Simulation summary

[r²SCAN+rVV10] CdSnSi2O6 (space group R-3): theoretical density = 5.227 g cm⁻³, mean NN distance = 1.855 Å, lattice parameter a = 4.800 Å, cell length c = 36.61 Å, average distance from the Cd site to its 3 nearest neighbors = 2.102 Å
[r²SCAN+D3(BJ)] AuCl3 (space group #14), under an applied pressure of 2 GPa: longest Au–neighbour distance in the first coordination sphere = 2.346 Å, ΔV/V = -10.20 %
[DFT-PBEsol] PbZrF6 (space group #67): formation energy = -3.27 eV per atom
[DFT-HSE06] CaAg2GeS3Se (space group #4), in the SrAg2GeS3Se lattice: mean NN distance = 2.388 Å, average distance from the Ca site to its 8 nearest neighbors = 3.188 Å